DFT results

tetragonal LaOCl(001) with a tetragonal Tb2O2Te(103) overlayer by r²SCAN+rVV10 => work of interfacial separation 0.759 J m-2, d_min (film–substrate) 2.73 angstrom, interfacial dipole energy -0.355 eV
triclinic Ca2V2O7(001) with a cubic Au(111) overlayer by r²SCAN+rVV10 => d_min (film–substrate) 2.31 angstrom, interfacial dipole energy 0.785 eV
orthorhombic AlGaN2(010) [wurtzite (10-10)] with a rhombohedral AlF3(01-12) overlayer by r²SCAN+rVV10 => work of interfacial separation 0.954 J m-2, d_min (film–substrate) 1.90 angstrom, interfacial dipole energy 2.03 eV
orthorhombic Al2TiO5(011) with a hexagonal LaGa2(0001) overlayer by r²SCAN+rVV10 => d_min (film–substrate) 2.45 angstrom, interfacial dipole energy -0.0462 eV
RuAl(110) on Sr-ended SrHfO3(101) (orthorhombic perovskite structure) by r²SCAN+rVV10 => vertical distance across the interface 2.24 angstrom
F-43m AlP(110) on Fd-3m Ge(110) by r²SCAN+rVV10 with HSE06 band edges => valence band discontinuity ΔEv (positive if higher in AlP) -1.96 eV, conduction band discontinuity ΔEc (positive if higher in AlP) -0.370 eV
tetragonal TeZr3 in I-4 by r2SCAN => volume per atom 23 Å^3/atom
tetragonal CuBSe2(101)/rhombohedral SrCN2(01-12) interface by r²SCAN+rVV10 with HSE06 band edges => valence band discontinuity ΔEv (positive if higher in CuBSe2) 1.66 eV, conduction band discontinuity ΔEc (positive if higher in CuBSe2) -0.400 eV
cubic Y3Al5O12(100) contacted by cubic Nb(100), fit 3 by r²SCAN+rVV10 with HSE06 band edges (remark: this method failed a lab check: a barrier's change between two metals on one substrate) => n-type Schottky barrier 1.18 eV, p-type Schottky barrier 5.06 eV
orthorhombic Sr2SnS4(100)/cubic CdSe(110) interface by r²SCAN+rVV10 with HSE06 band edges => valence band discontinuity ΔEv (positive if higher in Sr2SnS4) -0.832 eV, conduction band discontinuity ΔEc (positive if higher in Sr2SnS4) 1.36 eV
orthorhombic Gd3NbO7(100) contacted by cubic TiTc(110) by r²SCAN+rVV10 with HSE06 band edges (remark: this method failed a lab check: a barrier's change between two metals on one substrate; 4f levels left out) => n-type Schottky barrier 0.303 eV, p-type Schottky barrier 3.96 eV
W(100) (Im-3m) with a tetragonal MoO2(001) overlayer by r²SCAN+rVV10 => work of interfacial separation 4.56 J m-2, d_min (film–substrate) 1.84 angstrom, Φ(MoO2) − Φ(W) 0.153 eV
β-Al0.75In0.5Ga0.75O3/β-In0.25Ga1.75O3 on β-Al0.5Ga1.5O3(010) by a dielectric-dependent hybrid+SOC => conduction band discontinuity ΔEc (positive if higher in β-In0.25Ga1.75O3) -0.149 eV, calculated Eg(β-Al0.75In0.5Ga0.75O3) 4.94 eV, calculated Eg(β-In0.25Ga1.75O3) 4.89 eV
monoclinic Al2O3(100) with a monoclinic Ga2O3(100) overlayer by r²SCAN+rVV10 => work of interfacial separation 1.72 J m-2, d_min (film–substrate) 1.97 angstrom, interfacial dipole energy -0.183 eV
Fm-3m Pt(100) on P4/nmm BaHCl(001) by r²SCAN+rVV10 (remark: this method failed a lab check: work of separation) => work of interfacial separation 0.816 J m-2
R-3m PtCoO2(0001) on R-3m AgInO2(01-12) by r²SCAN+rVV10 with HSE06 band edges (remark: this method failed a lab check: a barrier's change between two metals on one substrate) => n-type Schottky barrier 0.0738 eV, p-type Schottky barrier 1.54 eV